With r2SCAN meta-GGA, we obtain for Ru2RhCo (P2/m) an average distance from the Co site to its 12 nearest neighbors of 2.626 Å.